Simulation summary

tetragonal Rb₂BaU₂S₇ (space group I4/mmm)
functional: r2SCAN+rVV10
electron effective mass m*: 7.00 m₀

monoclinic YScO₂Se (space group P2₁/m)
functional: r²SCAN
effective electron mass at 12° to the c direction: 0.60 m₀
effective electron mass at 12° to the a* axis: 0.95 m₀
electron effective mass along b: 0.96 m₀

tetragonal Pt₄Cu₃Si (space group I4/mmm)
functional: r²SCAN
N(EF) including spin-orbit coupling: 0.34 per eV per atom
E_coh with spin-orbit coupling: 4.96 eV atom⁻¹

tetragonal Au₄Zn₃ (space group I4/mmm)
functional: r²SCAN
real part of the relative permittivity at 633 nm: -20
imaginary part of the dielectric function at 633 nm: 8.4

Mg4Pd15Te (space group P4/mmm)
functional: r²SCAN
⟨V_Bader⟩(Mg): 5.4 Å3
⟨V_Bader⟩(Pd): 18.0 Å3
⟨V_Bader⟩(Te): 18.4 Å3

orthorhombic Y₃Al₄ (space group Cmcm)
functional: r²SCAN
mean net atomic charge of Y from Bader analysis: 1.48 e
mean net atomic charge of Al from Bader analysis: -1.11 e

tetragonal W₃NiIr₄ (space group I4/mmm)
functional: r²SCAN
450 nm reflectance: 60 %
550 nm reflectance: 62 %
633 nm reflectance: 62 %
650 nm reflectance: 61 %

trigonal NaTlGeF₆ (space group P312)
functional: r²SCAN
⟨V_Bader⟩(Na): 8.4 Å3
⟨V_Bader⟩(Tl): 32.5 Å3
⟨V_Bader⟩(Ge): 5.5 Å3
⟨V_Bader⟩(F): 16.5 Å3

triclinic Li₂SrNpBr₈ (space group P1̄)
functional: r2SCAN+rVV10
energy above hull (E_hull): 53 meV atom⁻¹
E_coh: 3.65 eV atom⁻¹
ρ_calc: 4.26 g/cm³
SOC-corrected formation energy: -1.820 eV atom⁻¹

hexagonal Pr₇Ni₃ (space group P6₃mc)
functional: r²SCAN
σ_abs/V for a small spherical nanoparticle in water at λ = 400–700 nm: 16 μm²/μm³
σ_abs/V for a small spherical nanoparticle in water at λ = 700–1350 nm: 4.6 μm²/μm³

Ca3V2Cu2P4 (space group P-3m1)
functional: r²SCAN
3d-projected electron count per V site in the occupied bands: 3.9
normalized first moment of the occupied V 3d projected density of states about EF: -1.83 eV
3d-projected electron count per Cu site in the occupied bands: 9.8
normalized first moment of the occupied Cu 3d projected density of states about EF: -3.57 eV
3p-projected electron count per P site in the occupied bands: 4.5
normalized first moment of the occupied P 3p projected density of states about EF: -3.44 eV

RbTlCl2F2 (space group Cmcm)
functional: r2SCAN+rVV10 shifted to the HSE06 gap
refractive index n along [100] at λ = 589 nm: 1.64
refractive index for 589 nm light polarised parallel to the b-axis: 1.87
c-axis refractive index at 589 nm: 1.62

triclinic SeS (space group P1)
functional: r2SCAN+rVV10
energy separation ΔE to the next valence band: 0.84 eV

orthorhombic Na₃PaSe₄ (space group Cmmm)
functional: r2SCAN+rVV10
energy separation ΔE to the next valence band: 0.14 eV

orthorhombic BaNdAgS₃ (space group Cmcm)
functional: r2SCAN+rVV10
4d-projected electron count per Ag site in the occupied bands: 9.8
barycentre of the filled part of the Ag 4d band referenced to the valence band edge Ev: -3.74 eV
5p-projected electron count per Ba site in the occupied bands: 6.0
barycentre of the filled part of the Ba 5p band referenced to the valence band edge Ev: -12.39 eV
5d-projected electron count per Nd site in the occupied bands: 1.9
3p-projected electron count per S site in the occupied bands: 5.0

tetragonal Ba₄Fe₃O₁₀ (space group I4/mmm)
functional: r2SCAN+U
volume per atom: 13.5 Å³ per atom

triclinic SbICl₆ (space group P1̄)
functional: r2SCAN+rVV10
barycentre of the filled part of the Cl 3p band referenced to the valence band edge Ev: -2.25 eV

cubic Sm₃Au₃Bi₄ (space group I4̄3d)
functional: r2SCAN+rVV10
remark: 4f levels left out
energy above hull (E_hull): 0.0 meV atom⁻¹
ρ_calc: 11.98 g/cm³
SOC-corrected formation energy: -0.804 eV atom⁻¹

monoclinic Mg₄PtSn (space group C2/c)
functional: r²SCAN
first-neighbor distance r(Mg–Pt): 2.64 Å
first-neighbor distance r(Mg–Sn): 2.97 Å

chalcopyrite MgGeP₂
functional: r²SCAN
Ge quadrupolar coupling constant CQ (absolute value): 2.37 MHz
maximum germanium nuclear quadrupole resonance (NQR) frequency: 0.396 MHz
phosphorus electric field gradient (Vzz): -9.13 ×10²¹ V/m²
(Vxx − Vyy)/Vzz at the P site: 0.82

tetragonal SrY₂PdO₅ (space group P4/mbm)
functional: r²SCAN
4d-projected electron count per Y site in the occupied bands: 1.2
barycentre of the filled part of the Y 4d band referenced to the valence band edge Ev: -3.21 eV
4d-projected electron count per Pd site in the occupied bands: 8.5
barycentre of the filled part of the Pd 4d band referenced to the valence band edge Ev: -2.55 eV
2p-projected electron count per O site in the occupied bands: 5.0
barycentre of the filled part of the O 2p band referenced to the valence band edge Ev: -2.78 eV

Ti2ON2 (space group P1)
functional: r²SCAN
C44: 116 GPa
C55: 117 GPa
C66: 118 GPa
C14: 2.3 GPa
C15: -1.9 GPa
C16: -1.7 GPa

Ga8SbAs7 (space group F-43m)
functional: r2SCAN + SOC
spin-orbit split-off energy: 0.41 eV
valence-band spin splitting: 0.00 meV
conduction-electron spin splitting: 0.00 meV

La2PdPt4Ga3 (space group P-4m2)
functional: r²SCAN
450 nm reflectance: 47 %
550 nm reflectance: 48 %
633 nm reflectance: 56 %
650 nm reflectance: 56 %